- monoclinic Cd₂HgZnSe₄ [Cm], +1.6% biaxial strain in the (001) plane, other dimensions held: Stillinger-Weber (force field) E_strained − E_unstrained 5.476 meV/atom, half-trace of the in-plane stress tensor (compression negative) 2.016 GPa
- cubic Au₃Cu [Pm3̄m], +2% biaxial strain in the (110) plane, other dimensions held: DFT-PBEsol E_strained − E_unstrained 12.73 meV/atom, half-trace of the in-plane stress tensor (compression negative) 6.346 GPa
- monoclinic tantalum(V) oxide [C2/m], +2% biaxial strain in the (100) plane, other dimensions held: r2SCAN+D3(BJ)-ATM+SOC E_strained − E_unstrained 9.216 meV/atom, half-trace of the in-plane stress tensor (compression negative) 4.228 GPa
- TiSiC2 [R3m], +2% biaxial strain in the (0001) plane: SevenNet-l3i5 (machine-learned potential) E_strained − E_unstrained 9.735 meV/atom, half-trace of the in-plane stress tensor (compression negative) 6.546 GPa
- tetragonal ordered Sn₀.₁₂₅Ge₀.₂₅Si₀.₆₂₅ [P4̄2m], +1% uniaxial strain along [001]: DFT-r2SCAN E_strained − E_unstrained 0.761 meV/atom, σ (uniaxial, tension positive) 1.139 GPa
- AlIn3N2PAs [P1], -3% uniaxial strain along [001], other dimensions held: DFT-r2SCAN E_strained − E_unstrained 9.595 meV/atom, σ (uniaxial, tension positive) -5.471 GPa
- ZnCN2 [I-42d], -0.5% uniaxial strain along [110]: DFT-r2SCAN E_strained − E_unstrained 0.056 meV/atom, σ (uniaxial, tension positive) -0.275 GPa
- tetragonal BaPt₂As [I4̄2d], -2% uniaxial strain along [110]: DFT-PBEsol E_strained − E_unstrained 1.097 meV/atom, σ (uniaxial, tension positive) -0.652 GPa